Calculated properties

With DFT (LDA), we obtain for CHf2N2Zr [Imm2] (biaxial ε_∥ = -1%, (001) plane) a first-shell Zr bond distance (max.) of 2.307 Å and a (001) out-of-plane strain of 0.654 %.
Calculations on HfZr3O8 (hafnium zirconium oxide) [Pmm2] (biaxial ε_∥ = +2%, (001) plane) with DFT (PBE) yield a first-shell Zr bond distance (max.) of 2.102 Å and a (001) out-of-plane strain of -0.741 %.
Calculations on HfZrN2 (hafnium zirconium nitride) [Pmma] with DFT (r2SCAN) yield a first-shell Zr bond distance (max.) of 2.280 Å.
Calculations on Hf2ZrTiO8 [Cmmm] (-2.4% biaxial strain in the (010) plane) with DFT (PBEsol) yield a first-shell Zr bond distance (max.) of 2.078 Å and a (010) out-of-plane strain of 1.041 %.